With DFT-r2SCAN, we obtain for BaCuO2 (barium cuprate) (Cmmm) (ε = +1.6% along [010], all other strain components zero) a mean NN distance of 2.161 angstrom, a shortest Ba–neighbor distance in the first coordination shell of 2.694 angstrom and a distance from Ba to its farthest first-shell neighbor of 2.897 angstrom.
With DFT-r2SCAN, we obtain for LaSn2BiO6 (R-3) (in the unit cell of LaSn2TaO6) a mean NN distance of 2.157 angstrom and a Bi-site bond length averaged over the 6 nearest neighbours of 2.093 angstrom.
With DFT-r2SCAN, we obtain for Zr3Au2In (P4/mmm) (ε = +2% along [001], all other strain components zero) a mean NN distance of 3.019 angstrom, a shortest Au–neighbor distance in the first coordination shell of 2.990 angstrom and a distance from Au to its farthest first-shell neighbor of 3.142 angstrom.
Calculations on UCo4Sn (F-43m) (ε = +1.5% along [111], all other strain components zero) with DFT-r2SCAN yield a mean NN distance of 2.555 angstrom, a shortest Co–neighbor distance in the first coordination shell of 2.397 angstrom and a distance from Co to its farthest first-shell neighbor of 2.500 angstrom.